Relaxed structures from a DFT study of interstitial Pd in InAl3As4 (P-43m)

They can include metastable forms and reference structures, such as a clean host or a free molecule. Learned potentials proposed many of the starting structures, and made any amorphous part.

A periodic cell (Al18As24In6Pd, charge +2), relaxed in r2SCAN with forces of up to 0.12 eV/Å left:
49
Lattice="-5.7807 -5.7807 5.7807 -5.7807 5.7807 5.7807 -5.7807 0 -11.5614" pbc="T T T"
As -7.31 -1.535 -9.995
As -7.303 1.505 -7.283
Al -8.824 -2.716 -5.779
In -5.764 0.062 -5.779
Al -8.717 2.844 -5.787
In -11.583 5.72 -5.754
As -10.085 -4.262 -4.261
As -7.282 -1.426 -4.26
As -10.117 1.521 -4.251
As -13.092 -1.478 -4.238
Al -11.604 -2.877 -2.866
Al -5.667 -2.774 -2.869
Al -2.847 0.029 -2.881
Al -8.687 0.062 -2.881
Al -5.754 2.849 -2.878
Al -14.504 -0.032 -2.822
Al -11.58 2.881 -2.805
As -7.263 -4.254 -1.609
As -10.032 -1.511 -1.557
As -4.222 -1.434 -1.458
As -7.289 1.516 -1.491
As -13.163 1.553 -1.354
As -10.089 4.259 -1.443
Al -8.674 -2.88 -0.043
In -11.503 -0.116 0
In -5.787 0.026 0.014
Al -8.651 2.898 0.006
As -10.01 -4.261 1.505
As -13.076 -1.597 1.503
As -7.278 -1.522 1.47
As -10.049 1.523 1.516
As -4.281 1.522 1.506
Pd -13.138 1.568 1.511
As -7.286 4.307 1.489
Al -5.808 -2.891 2.89
Al -14.503 -0.138 2.892
Al -8.667 -0.043 2.873
Al -2.902 0.027 2.884
Al -5.793 2.89 2.872
As -4.368 -1.413 4.236
As -7.335 1.528 4.239
As -7.26 -4.258 4.321
As -10.031 -1.534 4.255
As -4.312 4.24 4.3
Al -8.673 -2.885 5.806
In -11.5 -0.042 5.757
In -5.857 0.041 5.793
Al -8.666 2.891 5.798
As -10.059 1.518 7.306

A periodic cell (Al18As24In6Pd, charge +2, atomic moments summing to 1.4 μB), relaxed in r2SCAN with forces of up to 0.13 eV/Å left:
49
Lattice="-5.7807 -5.7807 5.7807 -5.7807 5.7807 5.7807 -5.7807 0 -11.5614" pbc="T T T"
As -7.3 -1.506 -10.029
As -7.325 1.496 -7.269
Al -8.807 -2.81 -5.872
In -5.781 0.004 -5.791
Al -8.718 2.888 -5.785
As -10.085 -4.28 -4.271
As -7.316 -1.525 -4.28
As -10.094 1.501 -4.273
Al -11.616 -2.896 -2.882
Al -8.706 0.007 -2.896
Al -2.877 0.014 -2.9
Al -11.592 2.871 -2.882
Al -5.695 -2.822 -2.823
As -10.036 -1.559 -1.558
As -7.28 -4.275 -1.516
As -4.235 -1.452 -1.463
As -13.13 1.509 -1.474
As -7.298 1.502 -1.529
As -10.11 4.222 -1.469
In -11.501 -0.092 -0.075
Al -8.69 -2.898 0
In -5.801 0.013 0.002
Al -8.671 2.875 -0.013
As -10.068 -4.283 1.504
As -13.098 -1.495 1.514
As -7.313 -1.503 1.48
Pd -13.119 1.544 1.5
As -10.081 1.51 1.509
As -4.293 1.514 1.499
As -7.312 4.27 1.492
Al -11.553 -2.891 2.895
Al -5.824 -2.895 2.865
Al -8.694 -0.032 2.892
Al -2.916 0.01 2.879
Al -5.811 2.877 2.874
Al -14.534 -0.078 2.959
As -4.373 -1.443 4.223
As -7.285 -4.27 4.282
As -10.053 -1.53 4.27
As -7.335 1.516 4.251
As -4.308 4.246 4.266
Al -8.682 -2.904 5.783
In -11.532 -0.049 5.783
In -5.849 0.025 5.785
Al -8.671 2.887 5.795
In -5.804 5.734 5.753
As -7.316 -1.507 7.29
As -10.073 1.511 7.29
Al -8.721 -0.034 8.679

A periodic cell (Al18As24In6Pd, charge +4), relaxed in r2SCAN:
49
Lattice="-5.7807 -5.7807 5.7807 -5.7807 5.7807 5.7807 -5.7807 0 -11.5614" pbc="T T T"
As -7.279 -1.485 -10
As -7.325 1.51 -7.242
Al -8.838 -2.79 -5.894
In -5.75 0.022 -5.787
Al -8.733 2.91 -5.786
As -10.064 -4.266 -4.25
As -7.313 -1.565 -4.264
As -13.071 -1.489 -4.263
As -10.081 1.511 -4.259
Al -11.61 -2.877 -2.852
Al -8.704 0.005 -2.88
Al -2.858 0.03 -2.883
Al -11.57 2.882 -2.867
Al -5.62 -2.792 -2.787
As -7.256 -4.248 -1.529
As -10.028 -1.543 -1.544
As -13.158 1.533 -1.462
As -7.283 1.52 -1.531
As -4.203 -1.415 -1.433
As -10.118 4.219 -1.436
In -11.469 -0.079 -0.097
Al -8.689 -2.871 0.01
In -5.782 0.025 0.014
Al -8.656 2.887 -0.012
As -10.054 -4.269 1.516
As -7.3 -1.486 1.478
As -13.098 -1.44 1.533
Pd -13.112 1.53 1.534
As -10.066 1.522 1.534
As -4.275 1.536 1.51
As -7.312 4.291 1.492
Al -11.519 -2.868 2.921
Al -5.815 -2.873 2.871
Al -8.672 -0.048 2.917
Al -2.914 0.017 2.897
Al -5.806 2.886 2.871
Al -14.555 -0.104 3.008
As -4.379 -1.416 4.224
As -7.259 -4.246 4.298
As -10.022 -1.527 4.288
As -7.333 1.538 4.255
As -4.312 4.251 4.269
In -5.802 5.717 5.742
Al -8.656 -2.898 5.799
In -11.478 -0.07 5.81
In -5.837 0.043 5.789
Al -8.644 2.912 5.805
As -10.053 1.547 7.302
Al -8.732 -0.06 8.677

A periodic cell (Al18As24In6Pd, charge +4, atomic moments summing to 1.2 μB), relaxed in r2SCAN with forces of up to 0.13 eV/Å left:
49
Lattice="-5.7807 -5.7807 5.7807 -5.7807 5.7807 5.7807 -5.7807 0 -11.5614" pbc="T T T"
As -7.309 -1.532 -10.02
As -7.277 1.483 -7.282
Al -8.668 -2.81 -5.787
In -5.769 0.001 -5.764
Al -8.669 2.813 -5.779
As -7.264 -1.496 -4.273
As -10.065 1.481 -4.279
As -10.043 -4.235 -4.242
Al -5.773 -2.879 -2.878
Al -8.646 -0.004 -2.909
Al -2.894 -0.021 -2.89
Al -11.47 2.937 -2.935
Al -11.659 -2.834 -2.849
Al -5.657 2.817 -2.815
As -7.265 -4.256 -1.504
As -10.025 -1.531 -1.546
As -4.265 -1.492 -1.501
As -13.083 1.536 -1.529
As -7.296 1.528 -1.523
As -10.058 4.279 -1.482
Al -8.653 -2.888 -0.007
Pd -14.467 -0.025 0.015
In -11.451 -0.018 -0.009
In -5.78 -0.008 -0.008
In -0.109 -0.029 -0.01
Al -8.665 2.895 -0.015
As -10.026 -4.27 1.488
As -7.287 -1.49 1.494
As -10.035 1.526 1.523
As -4.261 1.53 1.52
As -7.302 4.304 1.483
As -13.058 -1.545 1.555
Al -5.908 2.82 2.805
Al -5.792 -2.88 2.869
Al -8.661 -0.025 2.884
Al -2.91 -0.004 2.903
Al -14.436 -0.006 2.967
As -4.267 4.234 4.22
As -7.302 -4.253 4.257
As -10.035 -1.486 4.286
As -4.293 -1.5 4.26
As -7.316 1.512 4.289
Al -8.671 -2.885 5.789
In -11.556 -0.012 5.77
In -5.779 0.001 5.75
Al -8.688 2.891 5.787
As -7.284 -1.488 7.253
As -10.086 1.525 7.276
Al -8.684 0.008 8.581

A periodic cell (Al18As24In6Pd), relaxed in r2SCAN:
49
Lattice="-5.7807 -5.7807 5.7807 -5.7807 5.7807 5.7807 -5.7807 0 -11.5614" pbc="T T T"
Al -8.674 -0.007 -8.66
As -10.053 -1.523 -7.281
As -7.309 1.512 -7.268
Al -8.67 -2.93 -5.783
In -11.547 -0.007 -5.777
In -5.79 -0.011 -5.794
Al -8.667 2.943 -5.785
As -7.285 -1.521 -4.289
As -10.031 1.515 -4.301
As -10.119 -4.208 -4.219
Al -5.774 -2.882 -2.896
Al -14.465 0.017 -2.852
Al -8.663 -0.004 -2.912
Al -2.881 -0.009 -2.889
Al -11.494 2.934 -2.941
Al -11.633 -2.84 -2.842
Al -5.707 2.829 -2.846
As -13.009 1.565 -1.565
As -7.279 -4.274 -1.53
As -10.05 -1.5 -1.513
As -4.266 -1.51 -1.504
As -7.285 1.488 -1.506
As -10.031 4.305 -1.527
Al -8.666 -2.898 -0.018
Pd -14.448 -0.013 0.012
In -11.543 0.004 0.005
In -5.777 -0.016 0
Al -8.675 2.895 -0.025
As -10.035 -4.304 1.484
As -7.297 -1.509 1.497
As -1.503 -1.501 1.503
As -10.048 1.519 1.5
As -4.272 1.491 1.504
As -7.296 4.279 1.48
As -12.998 -1.569 1.571
Al -14.436 0.015 2.838
Al -5.852 2.831 2.844
Al -5.789 -2.88 2.89
Al -8.68 -0.006 2.881
As -4.336 4.218 4.204
As -7.295 -4.262 4.274
As -10.044 -1.501 4.293
As -7.307 1.478 4.291
In -5.793 -5.772 5.769
Al -8.667 -2.885 5.8
In -11.56 0.016 5.778
Al -8.675 2.886 5.792
As -7.308 -1.472 7.296
As -10.064 1.511 7.302

A periodic cell (Al18As24In6Pd, charge +1, atomic moments summing to 0.7 μB), relaxed in r2SCAN with forces of up to 0.13 eV/Å left:
49
Lattice="-5.7807 -5.7807 5.7807 -5.7807 5.7807 5.7807 -5.7807 0 -11.5614" pbc="T T T"
As -7.31 -1.524 -10.012
As -7.307 1.508 -7.284
Al -8.795 -2.764 -5.793
In -5.767 0.049 -5.785
Al -8.706 2.862 -5.778
As -10.106 -4.269 -4.266
As -7.289 -1.435 -4.27
As -10.101 1.519 -4.251
Al -11.602 -2.877 -2.876
Al -5.698 -2.81 -2.869
Al -8.684 0.048 -2.878
Al -2.86 0.023 -2.888
Al -5.761 2.863 -2.88
Al -14.489 -0.01 -2.839
Al -11.587 2.884 -2.833
As -7.271 -4.265 -1.545
As -10.039 -1.516 -1.545
As -4.235 -1.455 -1.472
As -7.283 1.513 -1.491
As -10.083 4.256 -1.46
As -13.127 1.53 -1.408
Al -8.674 -2.88 -0.022
In -11.51 -0.085 0.003
In -5.785 0.016 0.014
Al -8.651 2.896 0.009
As -10.025 -4.264 1.506
As -13.077 -1.572 1.515
As -7.284 -1.515 1.486
As -10.033 1.513 1.516
As -4.283 1.523 1.507
Pd -13.139 1.585 1.52
As -7.281 4.295 1.5
Al -5.805 -2.894 2.887
Al -14.499 -0.086 2.903
Al -8.66 -0.021 2.886
Al -2.904 0.022 2.883
Al -5.791 2.894 2.887
As -4.353 -1.434 4.243
As -7.279 -4.263 4.303
As -10.04 -1.52 4.261
As -7.314 1.523 4.263
As -4.301 4.257 4.297
Al -8.677 -2.882 5.797
In -11.523 -0.025 5.766
In -5.837 0.033 5.803
Al -8.672 2.89 5.799
In -5.809 5.742 5.797
As -7.315 -1.485 7.313
As -10.062 1.512 7.302

A periodic cell (Al18As24In6Pd, charge +3, atomic moments summing to 0.7 μB), relaxed in r2SCAN:
49
Lattice="-5.7807 -5.7807 5.7807 -5.7807 5.7807 5.7807 -5.7807 0 -11.5614" pbc="T T T"
As -7.293 -1.501 -10.001
As -7.311 1.504 -7.259
Al -8.825 -2.754 -5.844
In -5.756 0.035 -5.787
Al -8.725 2.876 -5.788
As -10.071 -4.263 -4.257
As -13.081 -1.485 -4.251
As -7.301 -1.483 -4.264
As -10.097 1.511 -4.26
Al -11.608 -2.878 -2.858
Al -8.7 0.035 -2.876
Al -2.856 0.03 -2.877
Al -5.751 2.88 -2.865
Al -5.65 -2.776 -2.818
Al -11.569 2.889 -2.848
As -7.256 -4.253 -1.556
As -10.027 -1.535 -1.551
As -7.289 1.514 -1.508
As -4.215 -1.424 -1.442
As -13.148 1.544 -1.415
As -10.099 4.243 -1.449
In -11.483 -0.113 -0.055
Al -8.684 -2.877 -0.007
In -5.787 0.028 0.016
Al -8.656 2.897 -0.008
As -10.04 -4.269 1.512
As -13.087 -1.525 1.516
As -7.294 -1.498 1.477
As -10.069 1.53 1.52
As -4.282 1.527 1.507
Pd -13.108 1.557 1.512
As -7.303 4.298 1.494
Al -5.815 -2.878 2.882
Al -14.521 -0.117 2.949
Al -8.678 -0.04 2.898
Al -2.909 0.026 2.891
Al -5.802 2.885 2.873
As -4.37 -1.416 4.231
As -7.258 -4.252 4.312
As -10.028 -1.531 4.273
As -7.335 1.531 4.253
As -4.31 4.244 4.282
Al -8.666 -2.894 5.804
In -11.483 -0.063 5.794
In -5.848 0.036 5.79
Al -8.654 2.904 5.804
In -5.797 5.716 5.768
As -10.057 1.536 7.305
Al -8.729 -0.046 8.705

A periodic cell (Al18As24In6Pd, charge +3, atomic moments summing to 1.8 μB), relaxed in r2SCAN with forces of up to 0.14 eV/Å left:
49
Lattice="-5.7807 -5.7807 5.7807 -5.7807 5.7807 5.7807 -5.7807 0 -11.5614" pbc="T T T"
As -7.318 -1.54 -10.018
As -7.287 1.495 -7.282
Al -8.67 -2.828 -5.786
In -5.775 0.012 -5.767
Al -8.669 2.863 -5.781
As -7.267 -1.504 -4.278
As -10.058 1.493 -4.282
As -10.052 -4.241 -4.25
Al -5.78 -2.881 -2.886
Al -11.653 -2.836 -2.857
Al -8.641 0.006 -2.914
Al -2.895 -0.017 -2.886
Al -11.474 2.933 -2.926
Al -5.653 2.829 -2.822
As -7.265 -4.265 -1.511
As -10.016 -1.534 -1.549
As -4.272 -1.497 -1.5
As -13.078 1.529 -1.524
As -7.29 1.528 -1.527
As -10.053 4.286 -1.484
Al -8.646 -2.893 -0.006
Pd -14.46 -0.075 0.015
In -11.471 -0.014 -0.024
In -5.781 0.003 -0.004
In -0.088 -0.019 0.017
Al -8.665 2.891 -0.015
As -10.02 -4.279 1.487
As -7.283 -1.5 1.493
As -10.041 1.518 1.518
As -4.267 1.532 1.521
As -7.311 4.301 1.478
As -13.039 -1.555 1.578
Al -5.904 2.836 2.817
Al -5.785 -2.883 2.878
Al -14.444 0.011 2.939
Al -8.66 -0.023 2.877
Al -2.914 0.005 2.904
As -4.292 4.228 4.203
As -7.294 -4.266 4.262
As -10.029 -1.483 4.293
As -4.29 -1.506 4.264
As -7.322 1.505 4.284
In -5.777 0.013 5.75
Al -8.669 -2.888 5.786
In -11.56 -0.005 5.774
Al -8.696 2.886 5.783
As -7.287 -1.484 7.256
As -10.082 1.516 7.281
Al -8.678 0.017 8.609

A periodic cell (Al18As24In6Pd, charge -2), relaxed in r2SCAN with forces of up to 0.12 eV/Å left:
49
Lattice="-5.7807 -5.7807 5.7807 -5.7807 5.7807 5.7807 -5.7807 0 -11.5614" pbc="T T T"
As -7.315 1.491 -7.312
In -11.55 -0.01 -5.776
In -5.737 0.07 -5.811
Al -8.661 2.831 -5.766
Al -8.649 -2.823 -5.719
As -10.209 -4.266 -4.262
As -7.314 -1.323 -4.309
As -10.097 1.52 -4.262
Al -11.63 -2.877 -2.889
Al -8.651 0.105 -2.879
Al -11.579 2.901 -2.897
Al -5.787 2.867 -2.892
Al -2.926 -0.059 -2.832
As -9.969 -1.583 -1.584
As -4.377 -1.633 -1.633
As -13.052 1.488 -1.604
As -15.821 -1.509 -1.498
As -10.057 4.258 -1.501
As -7.264 1.531 -1.447
As -7.323 -4.287 -1.336
In -5.707 -0.07 -0.065
In -11.301 -0.021 -0.074
In -0.043 -0.014 -0.015
Al -8.63 2.923 0.029
Al -8.657 -2.873 0.089
Pd -13.521 0.879 0.89
As -10.036 -4.277 1.54
As -13.038 -1.62 1.469
As -7.257 -1.459 1.533
As -1.539 -1.508 1.49
As -9.933 1.512 1.52
As -4.287 1.5 1.482
As -7.254 4.301 1.536
Al -12.132 2.356 2.35
Al -5.795 -2.888 2.89
Al -8.611 0.023 2.932
Al -2.911 -0.007 2.863
Al -5.77 2.892 2.898
Al -14.444 0.06 2.974
As -7.308 -4.282 4.262
As -10.047 -1.492 4.265
As -4.283 -1.514 4.267
As -7.259 1.528 4.32
Al -8.724 2.955 5.736
Al -8.677 -2.891 5.768
In -11.518 -0.004 5.816
As -7.315 -1.495 7.259
As -10.052 1.533 7.287
Al -8.682 0.007 8.64

A periodic cell (Al18As24In6Pd, charge -1, atomic moments summing to 0.3 μB), relaxed in r2SCAN with forces of up to 0.11 eV/Å left:
49
Lattice="-5.7807 -5.7807 5.7807 -5.7807 5.7807 5.7807 -5.7807 0 -11.5614" pbc="T T T"
Al -8.664 -0.006 -8.649
As -10.057 -1.513 -7.279
As -7.316 1.528 -7.258
Al -8.672 -2.921 -5.783
In -11.55 -0.007 -5.76
In -5.786 -0.012 -5.807
Al -8.666 2.993 -5.784
As -7.284 -1.514 -4.29
As -10.022 1.532 -4.309
As -10.126 -4.178 -4.223
Al -11.484 2.966 -2.952
Al -8.675 -0.005 -2.921
Al -2.866 -0.004 -2.883
Al -11.646 -2.806 -2.83
Al -14.48 0.016 -2.797
Al -5.669 2.778 -2.81
As -13.002 1.59 -1.561
As -7.287 -4.275 -1.546
As -10.051 -1.491 -1.503
As -4.262 -1.513 -1.507
As -7.293 1.477 -1.501
As -10.011 4.327 -1.546
Al -8.659 -2.903 -0.02
Pd -14.456 -0.075 0.016
In -11.567 -0.004 0.007
In -5.776 -0.011 -0.002
Al -8.678 2.896 -0.032
As -10.016 -4.318 1.48
As -7.296 -1.511 1.498
As -1.504 -1.49 1.495
As -10.056 1.522 1.49
As -4.268 1.482 1.5
As -7.298 4.274 1.466
As -12.956 -1.604 1.597
Al -14.426 0.013 2.781
Al -5.888 2.785 2.809
Al -5.794 -2.883 2.892
Al -8.69 0.001 2.874
Al -11.55 2.896 2.884
As -4.371 4.182 4.176
As -7.288 -4.262 4.285
As -10.037 -1.505 4.303
As -7.323 1.465 4.295
Al -8.663 -2.885 5.806
In -11.56 0.034 5.772
Al -8.681 2.88 5.796
As -7.33 -1.448 7.316
As -10.062 1.509 7.316
In -11.546 0 11.546

A periodic cell (Al18As24In6Pd, charge +1, atomic moments summing to 0.7 μB), relaxed in r2SCAN with forces of up to 0.18 eV/Å left:
49
Lattice="-5.7807 -5.7807 5.7807 -5.7807 5.7807 5.7807 -5.7807 0 -11.5614" pbc="T T T"
As -7.306 1.545 -7.306
Al -8.679 -2.874 -5.802
In -5.743 0.038 -5.814
Al -8.794 2.887 -5.784
As -10.068 -4.269 -4.332
As -7.271 -1.47 -4.336
As -10.09 1.503 -4.267
Al -11.484 -2.87 -2.931
Al -5.788 -2.838 -2.916
Al -8.622 0.041 -2.934
Al -2.907 0.036 -2.916
Al -11.59 2.902 -2.915
As -7.283 -4.256 -1.563
As -7.272 1.559 -1.552
As -10.062 4.302 -1.569
As -9.962 -1.475 -1.542
As -4.287 -1.464 -1.531
Pd -13.083 -1.444 -1.515
As -13.093 1.476 -1.531
Al -8.66 2.949 -0.058
Al -8.627 -2.875 -0.027
In -5.798 0.032 -0.036
In -0.091 0.035 0.004
In -11.399 0.085 0.025
As -13.068 -1.475 1.42
As -10.038 -4.238 1.459
As -7.293 -1.459 1.482
As -1.557 -1.484 1.515
As -4.331 1.536 1.493
As -10 1.592 1.518
As -7.311 4.322 1.47
Al -11.543 -2.865 2.83
Al -14.456 0.035 2.829
Al -5.822 -2.846 2.886
Al -8.668 0.021 2.888
Al -2.95 0.041 2.863
Al -5.86 2.898 2.859
As -10.072 -1.473 4.246
As -7.328 -4.233 4.266
As -4.294 -1.485 4.268
As -7.321 1.521 4.29
As -4.413 4.303 4.261
In -11.588 0.02 5.735
Al -8.733 -2.886 5.772
In -5.793 0.022 5.771
Al -8.708 2.929 5.765
As -10.134 1.567 7.24
As -7.332 -1.473 7.278
Al -8.822 0.056 8.611

A periodic cell (Al18As24In6Pd, charge +1, atomic moments summing to 0.6 μB), relaxed in r2SCAN with forces of up to 0.11 eV/Å left:
49
Lattice="-5.7807 -5.7807 5.7807 -5.7807 5.7807 5.7807 -5.7807 0 -11.5614" pbc="T T T"
As -7.124 1.526 -7.297
Pd -9.016 0.348 -6.1
Al -8.641 -2.936 -5.765
In -5.686 -0.035 -5.751
Al -8.655 2.899 -5.807
In -11.539 5.755 -5.762
As -10.016 -4.317 -4.271
As -7.26 -1.524 -4.273
As -13.088 -1.526 -4.236
As -10.033 1.54 -4.147
Al -11.47 -2.857 -2.951
Al -14.474 -0.007 -2.858
Al -2.882 -0.044 -2.86
Al -5.76 2.859 -2.869
Al -8.625 -0.027 -2.85
Al -11.664 2.893 -2.847
As -7.279 -4.316 -1.491
As -10.023 -1.531 -1.49
As -4.284 -1.537 -1.493
As -13.062 1.444 -1.468
As -7.254 1.484 -1.478
As -10.038 4.205 -1.527
Al -8.654 -2.928 0.009
In -11.529 -0.046 0.02
In -5.757 -0.025 0.022
Al -8.655 2.855 0.012
As -10.013 -4.295 1.542
As -13.045 -1.55 1.516
As -7.315 -1.493 1.505
As -1.522 -1.5 1.509
As -10.055 1.49 1.508
As -4.282 1.499 1.528
As -7.287 4.25 1.519
Al -5.901 -2.934 2.878
Al -14.432 -0.047 2.903
Al -8.694 -0.005 2.904
Al -2.887 0.021 2.883
Al -11.558 2.85 2.908
Al -5.791 2.869 2.905
As -4.242 -1.631 4.218
As -7.305 -4.322 4.326
As -10.05 -1.521 4.293
As -7.321 1.511 4.285
As -4.285 4.252 4.275
In -5.891 -0.072 5.732
Al -8.683 -2.911 5.798
In -11.556 -0.024 5.808
Al -8.702 2.883 5.813
As -10.072 1.507 7.331

A periodic cell (Al18As24In6Pd), relaxed in r2SCAN with forces of up to 0.10 eV/Å left:
49
Lattice="-5.7807 -5.7807 5.7807 -5.7807 5.7807 5.7807 -5.7807 0 -11.5614" pbc="T T T"
Al -8.639 0.024 -8.695
As -7.25 1.519 -7.309
As -10.045 4.255 -7.283
Al -8.655 -2.869 -5.819
In -5.747 0.017 -5.797
Al -8.642 2.88 -5.797
As -10.018 -4.27 -4.307
As -13.004 -1.523 -4.317
As -7.278 -1.48 -4.308
As -10.043 1.521 -4.294
Al -2.823 0.095 -2.955
Al -11.514 -2.895 -2.913
Al -5.78 -2.851 -2.907
Al -8.656 0.022 -2.919
Al -11.559 2.907 -2.931
Al -14.347 -0.098 -2.84
As -7.292 -4.275 -1.557
As -4.211 -1.438 -1.621
As -10.029 -1.483 -1.537
As -13.033 1.517 -1.52
As -7.268 1.525 -1.534
As -10.049 4.275 -1.53
Al -8.629 -2.845 -0.031
In -11.518 0.019 -0.015
In -5.758 0.031 -0.026
Al -8.646 2.914 -0.028
Pd -5.624 -2.837 0.157
As -10.029 -4.228 1.46
As -13.03 -1.505 1.468
As -1.498 -1.481 1.468
As -7.355 -1.426 1.541
As -4.251 1.526 1.485
As -10.05 1.555 1.486
As -7.266 4.303 1.481
Al -5.742 -2.863 2.824
Al -14.445 -0.033 2.842
Al -11.535 -2.873 2.872
Al -8.696 0.103 2.929
Al -5.769 2.905 2.863
As -7.233 -4.229 4.245
As -4.253 -1.478 4.235
As -10.036 -1.481 4.258
As -7.277 1.564 4.288
In -5.758 0.026 5.742
Al -8.649 -2.876 5.752
In -11.51 0.024 5.786
Al -8.71 2.928 5.777
As -9.918 1.442 7.377
In -11.54 0.021 11.531

A periodic cell (Al18As24In6Pd), relaxed in r2SCAN with forces of up to 0.23 eV/Å left:
49
Lattice="-5.7807 -5.7807 5.7807 -5.7807 5.7807 5.7807 -5.7807 0 -11.5614" pbc="T T T"
In -5.815 0.013 -11.501
Al -8.678 -0.043 -8.633
As -7.308 1.479 -7.258
As -10.067 -1.535 -7.248
As -10.105 4.258 -7.181
In -11.555 0.004 -5.775
In -5.805 -0.035 -5.764
Al -8.687 -2.908 -5.739
Al -8.678 2.862 -5.748
As -13 -1.521 -4.261
As -10.058 -4.294 -4.233
As -7.302 -1.528 -4.242
As -10.064 1.486 -4.249
As -13.077 4.254 -4.247
Al -8.692 -0.026 -2.868
Al -2.935 -0.024 -2.891
Al -11.565 2.878 -2.873
Al -5.81 2.867 -2.89
Al -11.567 -2.923 -2.845
Al -14.437 0.042 -2.829
As -7.273 -4.325 -1.453
As -10.058 -1.535 -1.475
As -4.301 -1.526 -1.499
As -13.05 1.509 -1.454
As -7.317 1.493 -1.497
As -10.073 4.266 -1.496
Al -8.683 -2.93 0.022
In -11.565 -0.038 0.022
In -5.838 -0.041 -0.017
Al -8.709 2.869 0.004
As -10.089 -4.3 1.511
As -13.083 -1.521 1.522
As -7.322 -1.523 1.52
As -4.312 1.382 1.522
As -10.083 1.488 1.514
As -7.348 4.243 1.522
Al -5.804 -2.881 2.909
Al -14.45 -0.018 2.921
Al -8.709 -0.018 2.889
Al -11.583 2.854 2.916
Al -5.879 2.827 2.956
As -7.283 -4.325 4.257
As -10.072 -1.543 4.25
As -7.352 1.461 4.328
Al -8.653 -2.959 5.726
In -11.533 -0.058 5.841
Al -8.703 2.9 5.808
As -10.067 1.537 7.324
Pd -9.801 -1.822 7.568

A periodic cell (Al18As24In6Pd, charge -1, atomic moments summing to 0.3 μB), relaxed in r2SCAN with forces of up to 0.14 eV/Å left:
49
Lattice="-5.7807 -5.7807 5.7807 -5.7807 5.7807 5.7807 -5.7807 0 -11.5614" pbc="T T T"
Al -8.656 0.043 -8.644
As -10.061 4.281 -7.272
As -7.236 1.464 -7.212
Al -8.747 -2.867 -5.813
Al -8.677 2.879 -5.789
In -5.684 -0.11 -5.663
As -10.103 -4.25 -4.294
As -7.412 -1.498 -4.285
As -10.106 1.527 -4.301
Al -11.601 -2.899 -2.878
Al -5.903 -2.878 -2.877
Al -8.733 0.028 -2.915
Al -2.901 0.095 -2.88
Al -11.615 2.906 -2.931
As -10.083 4.275 -1.601
As -7.358 -4.27 -1.489
As -10.092 -1.478 -1.537
As -13.109 1.536 -1.513
As -7.291 1.508 -1.546
As -4.328 -1.475 -1.406
Al -8.68 2.896 -0.086
Al -8.709 -2.809 -0.008
In -11.628 -0.025 -0.039
In -0.018 0.005 -0.001
In -5.816 0.064 0.036
As -10.072 -4.16 1.511
As -13.119 -1.481 1.503
As -7.295 -1.481 1.502
As -1.541 -1.478 1.497
As -10.103 1.408 1.484
As -4.269 1.529 1.537
As -7.211 4.309 1.494
Pd -9.767 3.957 1.827
Al -5.797 -2.869 2.882
Al -11.586 -2.814 2.885
Al -14.501 0.024 2.857
Al -8.7 -0.017 2.889
Al -5.784 2.897 2.909
As -4.311 -1.466 4.248
As -7.286 -4.233 4.3
As -10.071 -1.489 4.301
As -7.33 1.524 4.268
Al -8.689 -2.87 5.807
In -5.821 0.016 5.768
In -11.565 0.054 5.756
Al -8.697 2.898 5.795
As -7.307 -1.486 7.304
As -10.076 1.522 7.299
Al -8.702 0.021 8.679

A periodic cell (Al18As24In6Pd, charge -1, atomic moments summing to 0.3 μB), relaxed in r2SCAN with forces of up to 0.12 eV/Å left:
49
Lattice="-5.7807 -5.7807 5.7807 -5.7807 5.7807 5.7807 -5.7807 0 -11.5614" pbc="T T T"
As -7.251 1.525 -7.352
As -9.981 -1.446 -7.338
Al -8.633 -2.871 -5.829
In -5.745 0.045 -5.823
Al -8.608 2.899 -5.818
In -11.556 5.76 -5.781
As -10.027 -4.248 -4.327
As -13.022 -1.484 -4.305
As -7.25 -1.492 -4.336
As -9.97 1.478 -4.326
As -12.903 4.175 -4.16
Al -11.509 -2.869 -2.922
Al -8.602 0.015 -2.913
Al -2.887 0.042 -2.854
Al -11.384 2.786 -2.818
As -4.307 -1.562 -1.618
As -7.271 -4.287 -1.52
As -15.789 -1.47 -1.515
As -10 -1.491 -1.536
As -13.024 1.496 -1.519
As -7.24 1.533 -1.525
As -9.979 4.3 -1.501
Al -8.634 -2.877 -0.02
In -11.505 0.01 -0.019
In -5.731 0.019 -0.028
Al -8.61 2.914 -0.005
Pd -2.89 -0.151 0.15
As -10.027 -4.245 1.49
As -13.03 -1.487 1.478
As -7.246 -1.477 1.479
As -9.996 1.509 1.476
As -4.313 1.639 1.533
As -7.284 4.348 1.51
Al -5.692 -2.815 2.837
Al -14.428 0.032 2.843
Al -2.844 0.028 2.779
Al -11.603 2.821 2.794
Al -11.53 -2.866 2.864
Al -8.614 0.024 2.889
Al -5.822 3 2.937
As -7.223 -4.199 4.227
As -10.017 -1.482 4.249
As -7.28 1.56 4.29
In -5.75 0.012 5.73
Al -8.644 -2.872 5.766
In -11.514 0.014 5.773
Al -8.626 3 5.792
As -10.001 1.545 7.249
Al -8.636 0.018 8.629
